Calculated properties

When C18H16Cl4N2O2 (P-1) is calculated with r²SCAN+rVV10, the electron effective mass at 20° from the normal to the bc plane is 0.58 m_e, the electron effective mass at 20° from [111] is 1.8 m_e and the effective electron mass at 13° to the b* axis is 4.5 m_e.

When Ag2Cl6K2Mg (R-3m) is calculated with r²SCAN+rVV10 shifted to the HSE06 gap, the refractive index in the long-wavelength limit is 1.70, the high-frequency dielectric constant is 2.90, the n at 589 nm is 1.73, the long-wavelength birefringence is 0.057, the refractive-index anisotropy at 589 nm is 0.066 and the Abbe number (ν_d) is 32.

We ran r2SCAN on AlHfZnZr (I-4m2) and found that its unscreened Drude plasma energy is 4.05 eV, its smallest eigenvalue of the unscreened plasma frequency tensor is 2.93 eV, its ħω of the lowest plasmon is 16.27 eV, its Q_LSP (−ε′/ε″) at 633 nm is 0.01, its percentage of solar radiation absorbed by an opaque slab is 43 % and its visible light transmittance of a 10 nm film is 28 %.

When BrF5K6 (C2/m) is calculated with r2SCAN, the electron effective mass m* is 0.52 m_e.

When FeLiO4Si (Pc) is calculated with r²SCAN+U, the Si-site V_zz is -0.97 ×10²¹ V/m² and the asymmetry parameter of the electric field gradient at Si is 0.85.

We ran r²SCAN+rVV10 shifted to the HSE06 gap on F6In2O2 (Fmmm) and found that its refractive index in the long-wavelength limit is 1.41, its high-frequency dielectric constant is 1.98, its n at 589 nm is 1.42, its long-wavelength birefringence is 0.106, its refractive-index anisotropy at 589 nm is 0.110 and its Abbe number (ν_d) is 72.

We ran r²SCAN shifted to the HSE06 gap on trigonal MoO4Tl2 and found that its ordinary refractive index at 589 nm is 2.21 and its RI at 589 nm (along c) is 2.20.

We ran r²SCAN+U on maricite-type MnNaO4P and found that its average Bader volume of Na is 8.0 Å3, its average Bader volume of Mn is 10.5 Å3, its average Bader volume of P is 2.8 Å3 and its average Bader volume of O is 14.7 Å3.